## RuSb (Pnma), (011) surface plane
DFT-PBEsol results
work function Φ: 4.71 eV

## Hf4TaN4 (I4/m), (001) surface plane
RPA, on RPBE's structures results
RPA adsorption energy of CO: -3.13 eV

## ordered InAs0.5P0.5 (P-4m2)
HSE06 with spin-orbit coupling results
minimum direct gap minus fundamental gap from HSE06 with spin-orbit coupling: 0.00 eV
decrease in the HSE06 bandgap on including SOC: 0.09 eV

## Al2GeTe (I-42d), Mg on the Al site
the study of a defect (r²SCAN+rVV10, against HSE06's band edges) results
defect formation enthalpy at mid-gap EF under the growth conditions most favourable to the defect: 1.12 eV